First-principles data

Q: What does r2SCAN meta-GGA give for Sn6CO2 in P-31m?
A: The density is 6.894 g/cm³, the mean distance to the nearest neighbour is 2.446 Å, the lattice constant a is 6.457 Å, the lattice constant c is 5.045 Å and the mean distance from the Sn site to its 3 nearest neighbours is 2.491 Å.

Q: What does r2SCAN meta-GGA give for Ba$_{5}$Mg in Cmmm?
A: The density is 3.538 g/cm³, the mean distance to the nearest neighbour is 4.013 Å, the lattice constant a is 5.065 Å, the lattice constant b is 20.02 Å, the lattice constant c is 6.583 Å and the shortest distance from Mg to another atom is 3.890 Å.

Q: What does r2SCAN meta-GGA give for sodium pyrosilicate in P2/c?
A: The density is 2.624 g/cm³, the mean distance to the nearest neighbour is 1.872 Å, the lattice constant a is 8.328 Å, the lattice constant b is 5.228 Å, the lattice constant c is 10.15 Å and the β of the conventional cell is 118.8 °.

Q: What does r2SCAN meta-GGA give for KBaI2Br in Pmmm (at 1.5 GPa, started as P21/m)?
A: The density is 4.273 g/cm³, the mean distance to the nearest neighbour is 3.472 Å and the shortest distance from Ba to another atom is 3.227 Å.

Q: What does r2SCAN meta-GGA give for LuPo in P63/mmc?
A: The density is 10.54 g/cm³, the mean distance to the nearest neighbour is 3.145 Å, the lattice constant a is 4.123 Å, the lattice constant c is 8.221 Å and the mean distance from the Lu site to its 6 nearest neighbours is 3.145 Å.

Task: estimate the HSE06 hybrid DFT result for SrPb5Te6 in C2/m.
Answer: density 7.435 g/cm³, mean distance to the nearest neighbour 3.253 Å, lattice constant a 8.024 Å, lattice constant b 13.90 Å, lattice constant c 8.024 Å and β of the conventional cell 109.5 °

Task: estimate the HSE06 hybrid DFT result for Pb3Zn2CdS3Se3 in Cm.
Answer: density 5.836 g/cm³, mean distance to the nearest neighbour 2.545 Å, lattice constant a 15.25 Å, lattice constant b 4.232 Å, lattice constant c 10.58 Å and β of the conventional cell 93.75 °

Q: What does r2SCAN meta-GGA give for Ti$_{2}$V$_{4}$MoWGe$_{4}$ in Cm?
A: The density is 8.057 g/cm³, the mean distance to the nearest neighbour is 2.590 Å, the lattice constant a is 9.352 Å, the lattice constant b is 6.203 Å, the lattice constant c is 6.601 Å and the β of the conventional cell is 110.6 °.